DFT results

Calculations on C4H7N8NaO3 (space group #2) with r2SCAN+rVV10 yield an effective mass of electrons of 3.70 m₀.

Calculations on K2Se5S4 (space group #1) with r2SCAN+rVV10 yield an effective mass of electrons of 1.50 m₀.

With r2SCAN+rVV10, we obtain for C3H3Br2Cu2N3 (space group #186) an effective mass of electrons of 24.00 m₀.

With r2SCAN+rVV10, we obtain for Sr(SH)2·2H2O (space group #12) an effective mass of electrons of 0.42 m₀.